Simulation summary

Compound  Symmetry  System  Functional  Remark  Charge-state 0 formation energy (EF at the VB maximum) [eV]  Charge-state -2 formation energy (EF at the VB maximum) [eV]
ordered Mg0.5Hg0.5SnAs2  I-4  missing mercury atom (v(Hg)), in the growth that favours it most  r2SCAN+rVV10 with HSE06 band edges  further charges may be stable  2.04  2.36